crystal  symmetry  case  functional  remark  result
bare hexagonal La2O3(0001)  -  etch step *OH + *OH → *O + H2O(g) (H2O forming from OH and a neighbouring OH; once the site has reacted with 2 HBr), 1.20 nm² cell  transition-state theory on RPBE//r2SCAN+rVV10  not checked against measurements; the initial surface may have a lower form  log10(k/s⁻¹) for barrier crossing at 25 °C -7.5; log10(k/s⁻¹) for barrier crossing at 250 °C 1.1; log10(k/s⁻¹) for barrier crossing at 600 °C 5.5
missing nitrogen atom with 2 added hydrogen atoms near the Si(001)/Si$_3$N$_4$ interface  -  z = 2.1 Å into amorphous Si$_3$N$_4$, with z = 0 at interface 1  TASK  one site in one model; one charge is only metastable; includes a wider rearrangement of the stack; the defect moves or rebonds away from this site; the same calculation in HSE06 missed its lab check  (+3/-1) charge transition level above the Si VBM -0.21 eV; (0/-1) charge transition level above the Si VBM -0.92 eV
fluorinated bixbyite Y2O3(111), with 3.1 bridging F per nm²  -  O atom (in C5HF6O2; bonded to C, and to Y of the surface; one of 2 alike) of reacted hexafluoroacetylacetone (enol) (split into C5HF6O2 (on Y) and H (on O)), coverage 0.52 per nm²  r2SCAN ΔSCF on r2SCAN+rVV10 geometries  its lab check passed, but had no case like this; other products may be lower  O 1s BE shift from the substrate line (initial-state part only) 2.30 eV
α-Al$_2$O$_3$  #167  $\mathrm{Ca_{Al}}$–$\mathrm{Si_{Al}}$ complex, charge -2, atom: Ca with 6 O at 2.06 to 2.34 Å, part of the defect  r2SCAN  -  QTAIM atomic charge of Ca in the ground state 1.49 e
aqueous cleavage of the Si-Cl bond of Si(SiH3)3-Cl (a cluster model of silicon after a halogen's etch) by HO2⁻ (keeping its O-O bond)  -  associative attack at 1 molar etchant, with 3 more water molecules included explicitly  ωB97M-V/SMD//B3LYP-D4  this method missed its lab check; no saddle was found, so a constrained structure stands in for it; in ωB97M-V/SMD it lies below a neighboring minimum, so is no barrier from that side  free energy of the second transition state (Si–Cl bond breaking) relative to the isolated reactants at 25 °C -61.0 kJ/mol
β-Si$_3$N$_4$  -  $\mathrm{Zn_{i}}$, q = +2  HSE06 (partly with r2SCAN force constants) + T-matrix  not checked against measurements; the defect's scattering is probably a little low; a charged defect's resonance can depend on the cell's size; this method makes the pure crystal's conductivity far too high; rough, as an atom is too loosely held to be harmonic  lowest-lying phonon scattering resonance frequency, phase-shift derived, sharp or broad 1.2 THz
Ge(100)-(2×1) with H-Ge-Ge-H surface dimers  -  reaction Ge-H* + SiCl4 → Ge-Cl* + SiHCl3 (ligand's swap with surface hydrogen), periodic surface cell, 1.28 nm²  rev-vdW-DF2//r2SCAN+rVV10  not checked against measurements  pre-reaction adsorption energy, negative when bound -0.29 eV; E$_{rxn}$ (separated products vs. separated reactants) -0.01 eV; reaction energy excluding product desorption (separated reactants to adsorbed products) -0.27 eV; E$_{des}$ (product) 0.27 eV
gaseous La(NH2)(NEtMe)2  -  name: amidobis(ethylmethylamido)lanthanum  binary-encounter-Bethe (BEB) theory on G0W0 levels//ωB97X-D3(BJ)  not checked against measurements  k$_{ion}$ (Maxwellian electrons, k$_{BT}$ = 2 eV) 1.9e-15 m³/s; k$_{ion}$ (Maxwellian electrons, k$_{BT}$ = 3 eV) 1.1e-14 m³/s; k$_{ion}$ (Maxwellian electrons, k$_{BT}$ = 5 eV) 5.7e-14 m³/s; k$_{ion}$ (Maxwellian electrons, k$_{BT}$ = 10 eV) 2.6e-13 m³/s
InAl3P4  P-43m  Pd on Al's site, an ordered alloy  HSE06  -  nearest-neighbour distance d$_{NN}$ of Pd (neighbour: P), charge +1 2.35 Å; palladium displacement from the lattice site in the +1 charge state 0.07 Å; nearest-neighbour distance d$_{NN}$ of Pd (neighbour: P), charge 0 2.35 Å; palladium displacement from the lattice site in the 0 charge state 0.14 Å; nearest-neighbour distance d$_{NN}$ of Pd (neighbour: P), charge -1 2.39 Å; palladium displacement from the lattice site in the -1 charge state 0.03 Å
MoO$_2$(C$_6$H$_5$O$_2$)$_2$(aq) + H$_2$O = MoO$_2$(C$_6$H$_4$O$_2$)(C$_6$H$_5$O$_2$)(H$_2$O)⁻ + H⁺  -  ligand, in any protonation state: catecholate  PBE0-D3(BJ)/SMD//B3LYP-D4 with no outer waters and a literature proton hydration energy  the same calculation in ωB97M-V/SMD missed its lab check; the method's mean absolute error on like measurements is 4.1 log units  acid dissociation exponent at 25 °C 0.2
gaseous Cr(CO)4(PMe3)⁺  -  cation of: tetracarbonyl(trimethylphosphine)chromium  ωB97M-V//ωB97X-D3(BJ)  a ground state's spin is unsure  ground-state multiplicity 4
BN  F-43m  C on B's site next to interstitial H, charge -2  r2SCAN  -  mean Bader charge on 2 N atoms at 1.7 Å from the defect centre -1.93 e; q$_{Bader}$(B) for one atom 1.8 Å from the defect center 2.15 e; q$_{Bader}$(N) for one atom 1.9 Å from the defect center -2.22 e; q$_{Bader}$(N) for one atom 2.0 Å from the defect center -2.18 e; mean Bader charge on 5 B atoms at 2.6 Å from the defect centre 2.21 e; mean Bader charge on 3 B atoms at 2.7 Å from the defect centre 2.20 e
InP (F-43m) with Sc on 1.56% of the In sites (3.1×10²⁰ cm⁻³)  -  periodic array of neutral dopants, at the undoped r2SCAN+rVV10 lattice, no spin-orbit coupling  TASK on r2SCAN geometries  not checked against measurements  ΔE$_V$ on doping (host-core aligned) -0.031 eV; unfolded spectral weight of the valence band maximum 97 %; Sc contribution to the valence band maximum 0.9 %; host-core-aligned shift of the conduction band minimum (CBM) with doping 0.030 eV; remaining spectral weight at the bottom of the conduction band 98 %; Sc character of the CBM 0.1 %
HCOOH* → COOH* + H* on Mo(321) precovered with 3.6 N(CH$_3$)$_2$/nm²  -  cell cross-section 1.11 nm^2  harmonic transition-state theory on RPBE//rev-vdW-DF2  any barrier to entering the layer is left out  log10(reaction probability per collision from the gas) at 300 °C, site blocking by the layer ignored -4.1
non-crystalline In–Ga–Zn oxide with [In]:[Ga]:[Zn] = 5:1:3  -  In atom (bonded to 6 O; 3.61 Å from the defect) at interstitial H (charge +1; as a hydroxyl; nearest metals Zn at 2.6 Å, In at 2.6 Å, In at 2.7 Å, In at 2.7 Å and In at 2.8 Å)  HSE06 on r2SCAN geometries  such values missed their lab check, which had only other elements; a learned potential made the glass  ¹¹⁵In nuclear quadrupole coupling constant (C_Q) 263 MHz
rhombohedral LaAlO$_3$  #167  $\mathrm{Hf_{Al}}$–$\mathrm{H_{i}}$ complex, most stable geometry for each charge state  HSE06  rough, as the host's stress is far from linear; the supercell may bias an open shell's anisotropy; not checked against measurements  ΔE^f (q = +1, E$_F$ = E$_v$, hydrostatic, ΔV/V$_0$ = -1.5%) 380 meV; ΔE^f (q = +1, E$_F$ = E$_v$, hydrostatic, ΔV/V$_0$ = +1.5%) -364 meV; ΔE$_{form}$ (+2% biaxial strain, (001) plane, q = +1, E$_F$ at VBM) -695 meV; E$_{form}$(ε = -1%) − E$_{form}$(ε = 0), uniaxial σ ∥ [100], q = +1, E$_F$ = E$_V$, lowest-energy orientation 121 meV
hydroxylated monoclinic HfO2(001), with 7.6 bridging OH per nm²  -  N atom (in C11H24HfN3; bonded to 2 C and Hf; accepting an H bond from O) of reacted HfCp(NMe2)3 (turned into C11H24HfN3 (with H from the slab, on Hf and O)), coverage 0.95 per nm²  PBEsol ΔSCF on r2SCAN+rVV10 geometries  not checked against measurements; other products may be lower  nitrogen 1s core-electron binding-energy shift relative to N bonded to 2 C and Hf in gaseous HfCp(NMe2)3, averaged over 3 such atoms 0.43 eV
Ge-terminated Si(001)-2×1, otherwise clean  -  reaction SnH2* → SnH* + H* (decomposition of an adsorbed fragment; the group's H moves to a surface Ge atom that is two bonds from its site) bridging the two atoms of one dimer (Ge and Ge), slab area 2.36 nm² per cell  r2SCAN+rVV10  so low a frequency is only rough  imaginary wavenumber of the transition state (lower limit) 96 cm⁻¹
GaN  #216  sheared along [1$\bar{1}$0] on (111), cell otherwise free to relax  r2SCAN  on a k-mesh that may miss the band edges  calculated E$_{gap}$ (shear strain = 0%) 2.13 eV; calculated E$_{gap}$ (shear strain = 1.4%) 2.09 eV; calculated E$_{gap}$ (shear strain = 3.5%) 2.04 eV; calculated E$_{gap}$ (shear strain = 7%) 1.94 eV; calculated E$_{gap}$ (shear strain = 10.5%) 1.85 eV; calculated E$_{gap}$ (shear strain = 14%) 1.77 eV
Pt(CH$_2$CCH$_2$)_ads → Pt_ads + CH$_2$CCH$_2$_ads on platinum (111)  -  -  optB88-vdW//rev-vdW-DF2  this method puts whole depositions too far uphill  reaction energy for separately adsorbed reactants and products 0.30 eV
wurtzite AlN  #186  $\mathrm{S_{N}}$–$\mathrm{Zr_{Al}}$ complex, charge -1, spin 1/2, about C1 symmetry, nucleus: Al with 4 N at 1.86 to 1.96 Å, 2.68 Å from the atom with the most spin  PBEsol on HSE06 geometries  the ground state is unsure  ²⁷Al quadrupolar coupling constant -2.67 MHz; net spin within the atom's Voronoi cell 0.041 electrons
a regular Si-O bond near the interface of SiO2 on Si0.5Ge0.5(001) strained to Si  -  0.6 Å into the Si0.5Ge0.5 from interface 1, total charge 0, reaction: Si-O + H2O → Si-OH + H-O  r2SCAN  one path at one site in one model; only H's modes are counted; not checked against measurements  zero-point energy of the transition state minus that of the reactant state, with hydrogen -0.144 eV; zero-point vibrational energy (ZPVE) correction to the forward barrier height, deuterium case -0.102 eV; ΔE$_{ZPE}$,rev (H) -0.126 eV; change in reverse barrier height due to zero-point energy, D case -0.089 eV; ZPE correction to the reaction energy (H) -0.018 eV; ZPE correction to ΔE$_{rxn}$ with D in place of H -0.013 eV
clean Ni(111)  -  ordered monolayer of the thiol C11H24S (R-SH → RS* + ½ H2, R = undecyl), packing density 4.81 molecules/nm², 1 per supercell  rev-vdW-DF2  -  number of gauche defects in the tails 0 per cell; mean molecule–substrate bond count 3 per molecule; average length of the bonds between the molecule's sulfur and surface nickel 2.24 Å
indium at the coincidence-lattice interface of molybdenum (110) with the titanium-terminated (111) face of TiN  -  solute at the most compressed of the Mo sites, 0.98 nm² of interface per solute, matching 14:13 surface unit cells, rotated 0.8°, TiN at 0.2% and -2.7% strain  r2SCAN  not checked against measurements; an idealized interface, with no sites tried inside the TiN  dopant or impurity segregation energy, bulk Mo substitutional site as zero (negative if trapped) 0.20 eV